Task: estimate the LAK on r2SCAN geometries result for a Ga atom (bonded to 4 O; 2.64 Å from the defect) at interstitial H (charge -1; as H on metal; nearest metals Ga at 1.6 Å, Zn at 1.8 Å, Zn at 2.5 Å, Ga at 2.6 Å and Zn at 2.7 Å) in amorphous InGaZnO4 generated with a cooling rate of 3 K/ps (remark: such values missed their lab check; a learned potential made the glass; usually not the lowest form at this charge).
Answer: NQCC C_Q for Ga-71 23.5 MHz

Q: What does DFT-PBEsol give for Ru in P6_3/mmc, No. 194 (sheared along [1-100] on the (0001) plane with hydrostatic pressure held at 8 GPa, remaining stresses relaxed, stress and strain referenced to the hydrostatically compressed crystal)?
A: The true shear stress τ at γ = 1.4% is 3.08 GPa, the true shear stress τ at γ = 3.5% is 7.60 GPa, the true shear stress τ at γ = 7% is 14.4 GPa, the true shear stress τ at γ = 10.5% is 18.8 GPa, the true shear stress τ at γ = 12.2% is 19.9 GPa and the true shear stress τ at γ = 14% is 19.6 GPa.

Task: estimate the r2SCAN-D4//rev-vdW-DF2 result for the sublimation 1/2 Zn2(C11H17)2(s) → ZnC11H17(g) (C11H17 has SMILES CCc1c(C)c(C)[c-](C)c1C) (P-1 phase, molecular solid, 2 formula units in each primitive cell) (remark: the same calculation in rev-vdW-DF2 missed its lab check on differences between like compounds).
Answer: vibrationless sublimation energy Δ_subE at 0 K 228.3 kJ mol⁻¹ and enthalpy of sublimation at 298 K, estimated as the static sublimation energy minus 2RT 223.3 kJ mol⁻¹

Task: estimate the r2SCAN+rVV10 result for the reaction Si-O + H2O → Si-OH + H-O of one molecule with one Si-O bond in Si30C10O55H30 model of organosilicate glass (SiCOH) with a methyl-to-silicon ratio of 1:3 (for cleavage of one 1.62 Å bond selected for a low transition-state energy, where the attacked Si has 4 O neighbors and the departing O has 2 Si neighbors, with an Si–O–Si angle of 122°) (remark: the glass is a bond-switching model).
Answer: ZPE correction to the energy of the reactant complex (relative to the isolated molecule and pristine glass) 0.06 eV, change in zero-point energy from the isolated gas molecule and empty glass to the transition state -0.01 eV and zero-point energy correction to the reaction energy (relative to the free gas and the empty glass) 0.10 eV